Calculated properties

At the GGA-PBE level, Zn4SnGeSi2N8 [No. 1] shows an energy of mixing from Zn2GeSiN4 and Zn2SnSiN4 in the Pc structure of 9.094 meV/atom.